DFT results

PBEsol ΔSCF on r²SCAN geometries gives the carbon-chlorine pair (C_{Si}–Cl_{C}) in 4H-SiC (space group P6₃mc, No. 186) (4H polytype, charge +3, on the Si site with 4 C at 1.88 to 1.89 Å and the C site with 4 Si at 1.88 to 1.90 Å, atom: Cl with 3 Si at 2.22 to 2.23 Å and 1 C at 2.49 Å, part of the defect) (remark: such values missed their lab check, which had only other elements) a Cl 2p core-level shift with respect to Cl_C in the +3 charge state of -0.44 eV.
PBEsol ΔSCF on r²SCAN geometries predicts that chlorine at the oxygen position (Cl_{O}) in monoclinic ZrO₂ (space group P2₁/c, No. 14) (charge +3, on the O site with 3 Zr at 2.05 to 2.16 Å, atom: Cl with 2 O at 1.80 to 2.10 Å and 5 Zr at 2.50 to 3.30 Å, part of the defect) (remark: such values missed their lab check, which had only other elements; metastable, as the same atoms form a lower defect) has a Cl 2p core-level shift with respect to Cl_O in the +1 charge state of 2.09 eV.